## CaGd2O4 (space group Pnma)
DFT-r2SCAN results
formation energy: -3.50 eV/atom

## orthorhombic Nd$_{2}$Pt$_{3}$P (space group Fmmm)
DFT-r2SCAN results
formation energy: -1.28 eV/atom

## tetragonal Y$_{4}$Pd$_{3}$Al$_{16}$ (space group P4/mmm)
DFT-r2SCAN results
formation energy: -0.60 eV/atom

## monoclinic PtSnO$_{4}$ (space group P2/m)
DFT-r2SCAN results
formation energy: -1.22 eV/atom

## BaSi6ON8 (space group Imm2)
DFT-r2SCAN results
formation energy: -1.54 eV/atom

## rhombohedral La$_{3}$RhO$_{6}$ (space group R$\bar{3}$)
DFT-HSE06 results
formation energy: -2.86 eV/atom

## monoclinic NaGd$_{2}$Se$_{3}$ (space group C2/m)
DFT-r2SCAN results
formation energy: -1.98 eV/atom

## trigonal K$_{2}$Ga$_{2}$Sb$_{2}$O$_{7}$ (space group P$\bar{3}$)
DFT-r2SCAN results
formation energy: -1.85 eV/atom

## orthorhombic ScInSn (space group Cmcm)
DFT-r2SCAN results
formation energy: -0.39 eV/atom

## rhombohedral Pd$_{2}$AgAu (space group R3m)
DFT-r2SCAN results
formation energy: -0.05 eV/atom

## cubic Ba$_{6}$ZrS$_{8}$ (space group Fm$\bar{3}$m)
DFT-HSE06 results
formation energy: -2.21 eV/atom

## Pd5SnAs (space group P4/mmm)
DFT-r2SCAN results
formation energy: -0.48 eV/atom

## Gd2Te3 (space group Pnma)
DFT-r2SCAN results
formation energy: -1.64 eV/atom

## stannite Cu$_{2}$CdSiTe$_{4}$
DFT-HSE06 results
formation energy: -0.31 eV/atom

## Cu2ZnGeTe4 (space group I-42m)
DFT-PBEsol results
formation energy: -0.14 eV/atom

## BiTa3O9 (space group P21/m)
DFT-HSE06 results
formation energy: -2.62 eV/atom

## trigonal Mg$_{3}$Se$_{2}$S (space group P$\bar{3}$m1)
r²SCAN+rVV10 results
formation energy: -1.54 eV/atom

## tetragonal Nb$_{2}$Co (space group I4/mcm)
DFT-r2SCAN results
formation energy: -0.09 eV/atom

## alpha-BaSn(PO$_{4}$)$_{2}$
r²SCAN+rVV10 results
formation energy: -2.64 eV/atom

## Hf2TaInC2 (space group P63/mmc)
DFT-r2SCAN results
formation energy: -0.82 eV/atom

## rhombohedral Mg$_{3}$In$_{2}$Se$_{6}$ (space group R3)
r²SCAN+rVV10 results
formation energy: -1.08 eV/atom

## hexagonal YV$_{3}$Co$_{3}$Sn$_{6}$ (space group P6mm)
DFT-r2SCAN results
formation energy: -0.14 eV/atom

## orthorhombic Tm$_{5}$Sb$_{2}$ (space group Cmcm)
r²SCAN+rVV10 results
formation energy: -0.77 eV/atom

## orthorhombic Cu$_{2}$CdIn$_{2}$Se$_{5}$ (space group C222$_{1}$)
DFT-HSE06 results
formation energy: -0.62 eV/atom